Calculated properties

crystal, space group, theory, bulk modulus [GPa]
monoclinic NaInSTe, Cc, PET-MAD-S 1.6+D3(BJ) (machine-learned potential), 25
rhombohedral SbAlSe3, R3m, optB86b-vdW, 37
trigonal HfZr5C3N3, P3m1, DFT (PBEsol), 243
tetragonal RhIn2, I4/mcm, DFT (PBEsol), 93
tetragonal Sc2PtAg, P4/mmm, hybrid DFT (HSE06), 104
hexagonal La2AgZn3, P-6m2, DFT (PBEsol), 61
trigonal Na2ThCl6, P-31m, vdW-DF2, 14
tetragonal CdSn4Te5, I4, DFT (PBEsol), 48
TiWCr2, Fm-3m, DFT (PBEsol), 240
hexagonal CrCo2, P63/mmc, DFT (PBEsol), 279
cubic Ba4Te3O, Pm-3m, DFT (PBEsol), 35
tetragonal Mg6AgZn, I4/mmm, DFT (PBEsol), 45
triclinic InBiSbTe, P-1, PET-OMat-S (machine-learned potential), 21
hexagonal SrZn2Pd3, P6/mmm, hybrid DFT (HSE06), 92
Sc4In2AsTe, Cmmm, DFT (PBEsol), 67
half-Heusler TiPtGe, -, DFT (r2SCAN), 168
tetragonal BeCd2STe2, I-4m2, DFT-LDA, 59
cubic V6SiAs, Pm-3, DFT (PBEsol), 210
orthorhombic CsAuCdSe2, Cmme, DFT (PBEsol), 20
orthorhombic HfYB4, Pmmm, DFT (r2SCAN), 207
orthorhombic Cs2Li2HfSe4, C222, DFT (PBEsol), 17
HfZr2Pt3Zn3, Amm2, PET-OMat-S (machine-learned potential), 145
MgZn5Se4Te2, P3m1, DFT (PBEsol), 55
tetragonal SrMgZnGa2, I-4m2, DFT (PBEsol), 51
cubic PdCuSc2, Fm-3m, DFT (PBEsol), 111
tetragonal WMo2Pt, P42/mmc, EAM (force field), 282
tetragonal CaSiO2S, P4mm, MACE-MPA-0 (machine-learned potential), 129
RuPt4, I4/m, SevenNet-l3i5 (machine-learned potential), 260
chalcopyrite BeSiN2, I-42d, DFT (PBEsol), 230
hexagonal Ta2Nb3CN4, P-6m2, DFT (PBEsol), 335
tetragonal CdCu2SiSe4, I-42m, DFT-LDA, 75
hexagonal Y2Ni2Te, P-6m2, DFT (PBEsol), 86